DFT results

[HSE06] tetragonal SrRu2Ge2 (I4/mmm): electronic density of states near the Fermi level (within about 0.4 eV) = 0.218 states/eV per atom
[PET-MAD-S 1.6 (machine-learned potential)] orthorhombic Pt2PdGe (Fmmm), neutral Ge-on-Pd antisite (GePd), pure-element reservoirs, 32-atom supercell: E_f = 1.16 eV
[PBEsol] tetragonal Ta2Mo (P4/nmm), Mn-on-Mo substitution (MnMo), site fraction 1/8: electronic density of states near the Fermi level (within about 0.4 eV) = 0.888 states/eV per atom
[HSE06] monoclinic SrLaCuTe3 (010) (P2_1/m), 6.6-Å-thick slab: electron affinity (EA) = 3.27 eV
[PBEsol+D3] orthorhombic SnSi4C (100) (Imm2), 7.1-Å-thick slab: vacuum work function = 4.93 eV
[HSE06] tetragonal Ru2GeSn (110) (P4/mmm), 8.7-Å-thick slab: electronic density of states near the Fermi level (within about 0.2 eV) = 0.375 states/eV per atom
[optB88-vdW] monoclinic Ta2Te2Se (Pm) (remark: doubtful: it includes the strain energy of another functional's geometry): energy relative to the composition-weighted average of Ta2Se3 and Ta2Te3 in their P21/m forms = 15.74 meV per atom
[PBEsol] tetragonal MnCo4Ga5 (P4/mmm): elastic stiffness coefficient c13 = 157.4 GPa, elastic stiffness coefficient c33 = 204.5 GPa, elastic stiffness coefficient c44 = 120.6 GPa, highest spin magnetic moment among all atomic sites = 2.378 μ_B, isotropic Poisson ratio (VRH) = 0.306, speed of sound (longitudinal, polycrystalline) = 5.651 km s⁻¹
[PBEsol] stannite Cu2ZnSiTe4 (I-42m), Fe substituting for Si, 1 in 4 (remark: doubtful: the moment doesn't fit the electron count, so bands are partly filled on this k-mesh): total spin magnetic moment of the cell = 3.776 μ_B, highest spin magnetic moment among all atomic sites = 3.035 μ_B
[r²SCAN+SOC] rhombohedral Ti2TaRu4Al (R3m), Nb-on-Ta substitution (NbTa), site fraction 1/4: ΔE_sub = 0.36 eV
[PET-OMat-S (machine-learned potential)] rhombohedral Mg5Al9 (R-3m), neutral Al-on-Mg antisite (AlMg) (16-fold site), supercell of 56 atoms, under magnesium-rich conditions: E_f = 0.43 eV
[r2SCAN] kotulskite (PdTe) (P63/mmc), (11-20) surface, 10.4 Å film: avg. NN distance rNN = 2.703 Å, separation of the film's two opposite outermost atomic planes = 8.328 Å, shortest interatomic distance d_min = 2.663 Å
[SevenNet-l3i5 (machine-learned potential)] monoclinic Ru3Pt2Ni (010) (Cm), 5.4-Å-thick slab: surface energy σ = 2.29 J/m2
[r²SCAN-L] tetragonal La2Rh2Pd (100) (P4/mbm), 11.0-Å-thick slab: vacuum work function = 3.07 eV
[HSE06+D3(BJ)] NbMoS3Se (Cm), sheet, 1 layer (remark: doubtful: this k-mesh is coarse for a metal): electron affinity (EA) = 5.76 eV
[r²SCAN0] monoclinic Si8P7N (Cm) (remark: doubtful: it includes the strain energy of another functional's geometry): energy relative to the composition-weighted average of SiN and SiP in their Pnnm forms = 85.24 meV per atom
[PBEsol] orthorhombic LaScAl2O6 (100) (Imm2), 10.6-Å-thick slab (remark: doubtful: the cells may differ in a second way, such as a distortion that only some of them made, so their differences needn't come from the stated change): calculated bandgap energy = 3.53 eV
[HSE06] orthorhombic SrYAuSe3 (Cmcm), P-on-Se substitution (PSe) (6-fold site), site fraction 1/18 (remark: doubtful: a missing or small moment may come from starting with too little spin, or none): calculated largest gap near EF = 1.586 eV, calculated energy gap between occupied and unoccupied states = 0.000 eV, total spin magnetic moment of the cell = 0.000 μ_B, highest spin magnetic moment among all atomic sites = 0.000 μ_B
[PBEsol] monoclinic TaNi4Ga (C2/m): compression modulus = 217 GPa
[HSE06] rhombohedral CsLaTe2 (11-20) (R-3m), 4.7-Å-thick slab: surface energy σ = 0.30 J/m2
[r²SCAN-L] tetragonal HfSn2GeO8 (P-4m2), neutral vacancy on the O sublattice (VO) (next to 1 Ge and 2 Sn), 24-atom supercell: calculated largest gap near EF = 1.089 eV, calculated energy gap between occupied and unoccupied states = 1.089 eV
[MGGAC] B3AlNAs3 (Amm2): electron effective mass = 0.32 m₀
[r2SCAN] tetragonal ZrPt5Sb (P4/mmm), Hf-on-Zr substitution (HfZr), site fraction 1/4: ΔE_sub = -0.11 eV
[r2SCAN] hexagonal CrN2 (chromium dinitride) (P-6m2), (11-20) surface plane, 6.7-Å-thick slab (remark: doubtful): surface energy σ = 2.47 J/m2